We ran r2SCAN+rVV10 on trigonal Cl6 Cs2 Li1 Sc1 (space group P-3m1, No. 164) and found that its magnetic moment is 0.0 μB per atom.

When tetragonal Be4 Cs1 La1 N4 (space group P4/mbm, No. 127) is calculated with r2SCAN+rVV10, the magnetic moment is 0.0 μB per atom.

When cubic Li1 Lu2 Pt1 (space group Fm-3m, No. 225) is calculated with r2SCAN, the magnetic moment is 0.0 μB per atom.

We ran r2SCAN on orthorhombic Cd1 La1 Ni4 (space group Pmma, No. 51) (remark: the magnetic order is undecided) and found that its magnetic moment is 0.0 μB per atom.

We ran r2SCAN+rVV10 on tetragonal Au3 Na2 Zr4 (space group I4/mmm, No. 139) and found that its magnetic moment is 0.0 μB per atom.

We ran r2SCAN on rhombohedral As5 K1 Th3 Y1 (space group R3m, No. 160) and found that its magnetic moment is 0.0 μB per atom.

We ran r2SCAN on Heusler Ni2TaGa and found that its magnetic moment is 0.0 μB per atom.

When UAs (space group R-3m) is calculated with r2SCAN (remark: the magnetic order is undecided), the magnetic moment is 1.4 μB per atom.

We ran r2SCAN on MgZn5N4 (space group Pmmn) and found that its magnetic moment is 0.0 μB per atom.

When rhombohedral As1 Be4 Ga1 Te4 (space group R3m, No. 160) is calculated with r2SCAN+rVV10, the magnetic moment is 0.0 μB per atom.

We ran PBEsol on trigonal Pd1 Pt1 Sb2 (space group P-3m1, No. 164) and found that its magnetic moment is 0.0 μB per atom.

When gamma-CuI (space group F-43m) is calculated with r2SCAN+D4, the magnetic moment is 0.0 μB per atom.

We ran r2SCAN on tetragonal Al5 Bi1 Mn4 (space group P4/nmm, No. 129) and found that its magnetic moment is 0.0 μB per atom.

We ran r2SCAN+rVV10 on rhombohedral Cd1 Hg1 O2 (space group R-3m, No. 166) and found that its magnetic moment is 0.0 μB per atom.

We ran r2SCAN+rVV10 on orthorhombic Br1 O1 Sc1 (space group Pmmn, No. 59) and found that its magnetic moment is 0.0 μB per atom.

When Ti3Ge2N4 (space group P63/mmc) is calculated with r2SCAN, the magnetic moment is 0.0 μB per atom.

When RaNiPdSi2 (space group Pbcm) is calculated with r2SCAN+rVV10, the magnetic moment is 0.0 μB per atom.

We ran r2SCAN on hexagonal Ga2 Sc1 (space group P6/mmm, No. 191) and found that its magnetic moment is 0.0 μB per atom.

We ran r2SCAN+rVV10 on layered LiRhO2 and found that its magnetic moment is 0.0 μB per atom.

We ran r2SCAN on CaPd2Sb (space group Fm-3m) and found that its magnetic moment is 0.0 μB per atom.

We ran r2SCAN+rVV10 on KNaMg2Cl6 (space group R3) and found that its magnetic moment is 0.0 μB per atom.

When RhTe (space group P63/mmc) is calculated with r2SCAN, the magnetic moment is 0.0 μB per atom.

When monoclinic N4 Zr3 (space group C2/m, No. 12) is calculated with r2SCAN, the magnetic moment is 0.0 μB per atom.

We ran r2SCAN+rVV10 on cubic S4 Tl3 V1 (space group I-43m, No. 217) and found that its magnetic moment is 0.0 μB per atom.

We ran r2SCAN on LaIr2B2 (space group Fddd) and found that its magnetic moment is 0.0 μB per atom.

When tetragonal Mn1 Re1 Rh3 (space group I4mm, No. 107) is calculated with r2SCAN, the magnetic moment is 0.0 μB per atom.

When orthorhombic K2 Nb1 Te8 Zr11 (space group Amm2, No. 38) is calculated with r2SCAN, the magnetic moment is 0.0 μB per atom.

We ran r2SCAN on monoclinic Lu1 O6 Sb1 Sn1 (space group P21/c, No. 14) and found that its magnetic moment is 0.0 μB per atom.

When tetragonal Ir2 Si2 Sm1 (space group I4/mmm, No. 139) is calculated with PBEsol (remark: 4f moments left out), the magnetic moment is 0.0 μB per atom.

When tetragonal Co1 Np1 Sb2 (space group P4/nmm, No. 129) is calculated with r2SCAN, the magnetic moment is 0.0 μB per atom.

When tetragonal Fe1 Ga2 (space group I4/mmm, No. 139) is calculated with r2SCAN, the magnetic moment is 0.0 μB per atom.

We ran r2SCAN on TiP-type ZrAs (space group P63/mmc, No. 194) and found that its magnetic moment is 0.0 μB per atom.